Ta6Zn7 (R-3m), (10-11) surface, 12.8 Å film
functional: HSE
computed band gap: 0.0 eV

Cu2MgSiS2Se2(110) surface (Fmm2, no. 42), d_slab = 11.0 Å
functional: BEEF-vdW
electron affinity χ: 4.6 eV

cobalt palladium silicide CoPdSi (P4/nmm, no. 129), (100) facet, d_slab = 10.5 Å
functional: r2SCAN+rVV10
vacuum work function: 4.7 eV

intermetallic LaCu10In (Pmmm, no. 47), neutral Cu vacancy (V_Cu) (site 2 of 5), 24-atom supercell
functional: HSE
density of states N(E) averaged over approximately EF ± 0.4 eV: 0.321 states/eV per atom

Sc2Ge2Te5 (R3m, no. 160)
functional: r2SCAN+rVV10
density of states N(E) averaged over approximately EF ± 0.4 eV: 0.182 states/eV per atom

intermetallic PdPtSn (P31m, no. 157)
functional: HSE
density of states N(E) averaged over approximately EF ± 0.4 eV: 0.190 states/eV per atom

B2 VRu (Pm-3m), Rh substituting for V, 1 in 16
functional: HSE
substitution energy: -1.6 eV

Au2Sn3 (R-3c), (11-20) surface, 10.9 Å film
functional: r²SCAN
density of states N(E) averaged over approximately EF ± 0.2 eV: 0.479 states/eV per atom

scandium indium aluminum nitride ScIn3Al4N8 (P3m1, no. 156), Ge incorporated on the In sublattice (Ge_In) (site 3 of 3), site fraction 1/9
functional: MACE-MPA-0 (machine-learned potential)
substitution energy: -1.2 eV

Sc8As3Te4S (R-3m, no. 166), neutral Sc vacancy (V_Sc) (next to 3 As and 3 Te), pure-element reservoirs, 32-atom supercell
functional: PET-MAD-S 1.6 (machine-learned potential)
defect formation enthalpy ΔHf: 2.1 eV

MnFe6Ge6 (P6/mmm), (10-11) surface, 3.8 Å film
functional: MACE-MPA-0 (machine-learned potential)
surface energy σ: 1.3 J/m^2

strontium nickel copper silicide SrNiCuSi (R3m, no. 160), (11-20) facet, d_slab = 10.1 Å
functional: optPBE-vdW
density of states N(E) averaged over approximately EF ± 0.2 eV: 0.649 states/eV per atom

ZrHf2SeTe5 (P3m1, no. 156), Bi incorporated on the Hf sublattice (Bi_Hf) (next to 6 Te), site fraction 1/8
functional: HSE06+D3(BJ)
density of states N(E) averaged over approximately EF ± 0.4 eV: 0.174 states/eV per atom

intermetallic Zr4Zn2In5 (P2/m, no. 10)
functional: LDA (VWN)
computed band gap: 0.0 eV

intermetallic Rh3CoGa4 (P4/mmm, no. 123)
functional: GGA-PBEsol
density of states N(E) averaged over approximately EF ± 0.4 eV: 0.417 states/eV per atom
spin polarization P close to the Fermi level: 3.80 %
maximum local spin moment: 0.448 μ_B

ZrHf3S2Se6 (P3m1, no. 156), P incorporated on the S sublattice (P_S) (site 1 of 2), site fraction 1/8
functional: r2SCAN+rVV10
substitution energy: 2.7 eV

YFeGe2 (R-3m)
functional: GGA-PBEsol
remark: not the ground state
density of states N(E) averaged over approximately EF ± 0.2 eV: 0.722 states/eV per atom
avg. Fermi velocity vF: 3.374 10⁵ m/s
spin polarization P close to the Fermi level: -19.19 %
GH: 40.68 GPa
Hill Young's modulus EH: 107.9 GPa
C11: 193.1 GPa

thallium mercury niobium sulfide Tl5HgNb2S8 (I-4m2, no. 119), widely separated impurity pair
functional: LDA
remark: doubtful: it includes the strain energy of another functional's geometry
E_int of the pair (< 0 for attraction): -0.749 eV

W2GeSi3 (P21/m, no. 11), neutral W vacancy (V_W) (next to 2 Ge and 8 Si), 24-atom supercell
functional: TM
density of states N(E) averaged over approximately EF ± 0.4 eV: 0.154 states/eV per atom

Ga2Cs2As2O(110) surface (C2/m, no. 12), d_slab = 11.4 Å
functional: r²SCAN
electron affinity χ: 1.5 eV

intermetallic WPt (Amm2, no. 38)
functional: BEEF-vdW
density of states N(E) averaged over approximately EF ± 0.4 eV: 0.611 states/eV per atom

CaC2-type YC2, N incorporated on the C sublattice (N_C), site fraction 1/16
functional: r²SCAN
density of states N(E) averaged over approximately EF ± 0.4 eV: 0.242 states/eV per atom

In4AlAs3Sb2 (Cm), (010) surface, 4.4 Å film
functional: PET-MAD-S 1.6 (machine-learned potential)
surface energy σ: 0.5 J/m^2

Al7GaP4As4 (P1, no. 1), neutral Al vacancy (V_Al) (site 6 of 7), pure-element reservoirs, 32-atom supercell
functional: GGA-PBEsol
remark: doubtful
defect formation enthalpy ΔHf: 4.2 eV

intermetallic CoAg3Al3 (R3m, no. 160), neutral Ag vacancy (V_Ag) (site 1 of 3), 28-atom supercell
functional: PBEsol+DMFT
largest screened d-shell local moment in the paramagnetic phase: 0.583 μ_B
maximum instantaneous local moment of a d shell: 1.500 μ_B

intermetallic Ir4Rh4Ni (I4/mmm, no. 139)
functional: PET-OMat-S (machine-learned potential)
remark: without LO-TO splitting
highest phonon wavenumber at q = 0 (without LO–TO splitting): 220 cm^-1

Al3Ga2P3Sb2 (Imm2, no. 44), neutral Sb vacancy (V_Sb), pure-element reservoirs, 30-atom supercell
functional: MACE-MPA-0 (machine-learned potential)
defect formation enthalpy ΔHf: 2.4 eV

CaBaGeS4 (P21/m, no. 11), Br incorporated on the S sublattice (Br_S) (site 1 of 3), site fraction 1/16
functional: HISS
computed largest energy gap near the Fermi level: 1.612 eV
computed HOMO-LUMO gap: 1.612 eV
net spin magnetic moment per cell: 1 μ_B
maximum local spin moment: 0.219 μ_B

SbAsTe3 (Pnma, no. 62), Cl incorporated on the Te sublattice (Cl_Te) (next to 1 As and 2 Sb), site fraction 1/24
functional: HSE06+D3(BJ)
remark: doubtful: it includes the strain energy of another functional's geometry
substitution energy: -0.1 eV

Mo2YSi2C (P4/mmm, no. 123), Ge incorporated on the Si sublattice (Ge_Si), site fraction 1/16
functional: HSE
substitution energy: 0.3 eV

Zr4Cr2Ti5Mn (Amm2)
functional: GGA-PBEsol
volume: 17 Å3/atom

intermetallic Mg2Sc2Au3Zn (P-4m2, no. 115), Ag incorporated on the Mg sublattice (Ag_Mg), site fraction 1/8
functional: GGA-PBEsol
substitution energy: 0.6 eV